{"formula": "ZrSi7C4Ge4", "sg": "P3m1", "xc": "PBE", "density of states within about 0.4 eV of the Fermi level [states/eV per atom]": 0.297}
{"formula": "Ta3Nb3C2N4", "sg": "Cm", "case": "-1% biaxial strain in the (001) plane", "xc": "PBEsol", "volume [Å³/atom]": 10}
{"formula": "MnPtTe2 (manganese platinum telluride)", "sg": "Imm2", "case": "ε_biax = +2.4% in the (001) plane", "xc": "PET-OMat-S (machine-learned potential)", "energy relative to the unstrained cell [meV/atom]": 6.206, "mean in-plane stress, positive in tension [GPa]": 1.787}
{"formula": "CdLa2P2Te", "sg": "P-6m2", "xc": "PBE", "mean electron effective mass [m_e]": 0.64}
{"formula": "InAlNSb", "sg": "P3m1", "xc": "PBE+D3(BJ)", "bulk modulus [GPa]": 69}
{"formula": "Ti2PtNiSi2 (titanium platinum nickel silicide)", "sg": "P21/m", "xc": "MACE-MPA-0 (machine-learned potential)", "remark": "without LO-TO splitting", "highest zone-center phonon frequency [cm-1]": 378}
{"formula": "MgCdC12 (magnesium cadmium carbide)", "sg": "P6/mmm", "xc": "PBEsol", "density [g/cm³]": 2.788, "mean distance to the nearest neighbour [Å]": 1.655, "lattice constant a [Å]": 4.313}
{"formula": "L12 TiPt3", "sg": "Pm-3m", "case": "in the VPt3 lattice", "xc": "PBEsol", "mean distance to the nearest neighbour [Å]": 2.735, "mean distance from the Ti site to its 12 nearest neighbours [Å]": 2.735}
{"formula": "Al-Ag compound AlAg3", "sg": "Pm-3m", "xc": "MACE-MPA-0 (machine-learned potential)", "volume [Å³/atom]": 17}
{"formula": "CoNi3Si8", "sg": "C2/m", "case": "-1% biaxial strain in the (100) plane", "xc": "CHGNet 0.3.0 (machine-learned potential)", "volume [Å³/atom]": 13}
{"formula": "Ti3SiO8", "sg": "C2/m", "case": "in the Sn3SiO8 lattice", "xc": "mBJ", "remark": "doubtful", "mean electron effective mass [m_e]": 1.30}
{"formula": "CdI2 (cadmium iodide)", "case": "two-dimensional crystal", "xc": "PBEsol", "calculated smallest direct gap [eV]": 2.671}